formula & symmetry & method & result \\
\hline
Nb-W-Mo compound Nb3WMo & No. 12 & DFT (r2SCAN) & mean atoms-in-molecules (AIM) basin volume for Nb 15.9 Å^3; mean atoms-in-molecules (AIM) basin volume for W 19.4 Å^3; mean atoms-in-molecules (AIM) basin volume for Mo 17.9 Å^3 \\
magnesium chromium titanium oxide (Mg30CrTiO32) & No. 123 & r²SCAN+U & m_n* parallel to the (001) plane 18 mₑ \\